crystal & symmetry & method & result \\
\hline
NbMn₄Ga & F-43m & r²SCAN & mean Nb Bader volume 15.2 Å³; mean Mn Bader volume 12.6 Å³; mean Ga Bader volume 15.2 Å³ \\
Lu₄CoCl₅ & C2/m & r²SCAN+rVV10 & formation energy -1.8 eV per atom \\
Mg2ScNb3N6 & C2/m & r²SCAN & principal EFG component Vzz at the Mg site -0.06 ×10²¹ V/m²; (Vxx − Vyy)/Vzz at the Mg site 0.62; Mg NQCC (absolute value) 0.300 MHz; highest-frequency Mg NQR line 0.084 MHz; principal EFG component Vzz at the Sc site 0.55 ×10²¹ V/m²; (Vxx − Vyy)/Vzz at the Sc site 0.90 \\
Cd₂(SeO₃)F₂ & Pnma & r²SCAN + spin-orbit coupling & spin-splitting energy ΔE (VB) 0.00 meV; valence-band spin-splitting constant 0.00 eV Å; spin-splitting energy ΔE (CB) 0.00 meV; conduction-band spin-splitting coefficient α 0.00 eV Å \\
Lu3Au3Sb4 & I-43d & HSE & calculated band gap 1.0 eV \\
CaPdPtGa₅ & Imm2 & r²SCAN & formation energy -0.6 eV per atom \\
ZrV₃C & Pnma & r²SCAN & real part ε1 of the complex permittivity for 633 nm light 3.1; ε″(633 nm) 24 \\
YWGe3 & P63/mmc & r²SCAN & number of electrons in occupied 4p states per Ge atom 2.8; DOS-weighted average of E − EF over occupied Ge 4p states -4.17 eV \\